Simulation summary

rev-vdW-DF2 gives O in place of one Si atom 1.4 Å below the Si-terminated MnP-type RhSi(011) surface (axes b < a < c, O relaxes off the site) an O height above the topmost atoms of the clean surface of -0.03 Å, an O off-centering distance of 1.40 Å, a nearest O–Si separation of 1.70 Å, a Bader charge on O of -1.24 e and a largest shift in a host atom's position of 0.91 Å.
r2SCAN+rVV10 predicts that Co on the Zn site at the 180° domain boundary on the (21-30) plane in wurtzite ZnO (IDB*, kink density 1 per 2.5 cells, wall displacement via kink migration, charge 0, wall coverage one defect per 89 Å²) has a shortest bond distance around Co at the energetically preferred domain-wall site of 1.95 Å, a net atomic charge of Co from Bader analysis, most stable site at the DW of 1.28 e, a magnetic moment of Co (at its best place at the wall) of 2.60 μB, a shortest bond length of Co in the energetically favored domain of 1.97 Å, a net Bader charge of Co in the lower-energy domain of 1.28 e and a magnetic moment of Co (in its preferred domain) of 2.60 μB.